| formula | space group | method | remark | formation energy per atom [eV atom⁻¹] |
|---|---|---|---|---|
| Sc4AlC2Sb | P-6m2 | r²SCAN | - | -0.74 |
| GePbCSn | P-4m2, #115 | GGA-PBEsol | - | 0.80 |
| ScGaAl3As5 | Imm2 | r²SCAN | - | -0.66 |
| ordered Si$_{0.5}$Ge$_{0.5}$S$_{2}$ | P2$_{1}$, #4 | r²SCAN | doubtful: it includes the strain energy of another functional's geometry | -0.59 |